* H$_2$O_ads + O_ads → 2 OH_ads on Ir(211) pre-covered with 9.1 O per nm², in-plane cell area 1.09 nm²: optB88-vdW//rev-vdW-DF2 (remark: the same calculation in rev-vdW-DF2 missed its lab check on clean surfaces' barriers; the layer rearranges into a higher form than its reference, and a lower one may exist; the layer has a lower arrangement that the search missed; the search may have missed a lower arrangement of the layer) barrier height from the separately adsorbed reactants 0.33 eV, reverse barrier height, E$_b$,rev, from products at infinite separation on the surface 0.29 eV